crystal; case; theory; remark; shortest bond from adsorbate O to surface Ta [Å]; largest change in oxygen-oxygen bond length on adsorption [Å]
O2 on a distorted clean cubic TaN(100) surface; molecular adsorption, coverage 0.65 nm⁻²; r²SCAN+rVV10; "the thin slab distorts; the surface is metastable, as it has a lower form; at best metastable, as a reacted form is lower in r2SCAN+rVV10"; 1.98; 0.255